The etch step (*Si)3Si• + BCl3(g) → (*Si)3SiCl + BCl2(g) (the dangling bond taking Cl from BCl3) on Si(111) terminated with one F per outermost Si atom (1.15 nm^2 surface supercell) was studied in transition-state theory on HSE06-D3(BJ)//r2SCAN+rVV10 with a CCSD(T) cluster correction (remark: this method missed its lab check on barriers; semilocal DFT tends to lower or remove radicals' barriers; the products lie above the transition state), where its log10 of the rate per vacant site in s⁻¹ for barrier crossing from the gas phase, 1 Torr and 25 °C equals -14.7, its log10 of the rate per vacant site in s⁻¹ for barrier crossing from the gas phase, 1 Torr and 250 °C equals -7.3, its log10 of the rate per vacant site in s⁻¹ for barrier crossing from the gas phase, 1 Torr and 600 °C equals -3.2, its log10 k_ads→TS (s⁻¹) at 25 °C, adsorbed state as reactant equals -8.5, its log10 k_ads→TS (s⁻¹) at 250 °C, adsorbed state as reactant equals 0.7 and its log10 k_ads→TS (s⁻¹) at 600 °C, adsorbed state as reactant equals 5.6. Within transition-state theory on rev-vdW-DF2//r2SCAN+rVV10, the ligand transfer F* + Hhfac → hfac* + HF, which hands hfac to a top Si atom (originally bonded to 3 O and 1 F) on a-SiO₂ with 4.1 F/nm² (1.45 nm^2 surface supercell) (remark: r2SCAN+rVV10 missed its lab check on barriers; a lower path may exist; one patch of a glass that a learned potential made) is found to have a log10 of the rate per vacant site in s⁻¹ for barrier crossing from the gas phase, 1 Torr and 150 °C of -12.2, a log10 of the rate per vacant site in s⁻¹ for barrier crossing from the gas phase, 1 Torr and 250 °C of -10.0, a log10 of the rate per vacant site in s⁻¹ for barrier crossing from the gas phase, 1 Torr and 350 °C of -8.5, a log10 k_ads→TS (s⁻¹) at 150 °C, adsorbed state as reactant of -5.0, a log10 k_ads→TS (s⁻¹) at 250 °C, adsorbed state as reactant of -1.8 and a log10 k_ads→TS (s⁻¹) at 350 °C, adsorbed state as reactant of 0.4.